DFT results

C14H14N4O6 (P-1), -2.4% uniaxial strain along [010] / HSE06+D3 / theoretical smallest valence-to-conduction band gap at the same k-point: 3.651 eV / strain energy per atom: 0.272 meV per atom / uniaxial stress (+ tensile, − compressive): -0.361 GPa
Li2TiF6 (P42/mnm), at 3 GPa / M08-HX / theoretical smallest valence-to-conduction band gap at the same k-point: 10.82 eV
C₂₈H₁₆N₂ (C2/c), under an applied pressure of 3 GPa / SCC-DFTB+LJ (tight binding) / theoretical smallest valence-to-conduction band gap at the same k-point: 1.852 eV
PdSr₂H₄ (I4/mmm), constrained to the Ca₂PdH₄ lattice / r2SCAN / theoretical smallest valence-to-conduction band gap at the same k-point: 1.513 eV
aluminum tetraoxycarbide (Al₄CO₄) (Cmc2₁), biaxial ε∥ = +1%, (001) plane / evGW0@PBEsol / theoretical smallest valence-to-conduction band gap at the same k-point: 6.016 eV
Pb2CdZnSe4 (P3m1) / PBE0 / theoretical smallest valence-to-conduction band gap at the same k-point: 2.604 eV
Pb₂BaTe₃ (P-3m1), biaxial ε∥ = -0.5%, (0001) plane / GLLB-SC / theoretical smallest valence-to-conduction band gap at the same k-point: 2.299 eV
Bi₄Te₄SeS (P2/m), -1.5% [010] uniaxial strain / PBEsol0 / theoretical smallest valence-to-conduction band gap at the same k-point: 1.419 eV